Within r2SCAN+rVV10, Sr3LaY3Te8 (R-3m) is found to have a computed band gap in the presence of spin-orbit coupling of 0.00 eV.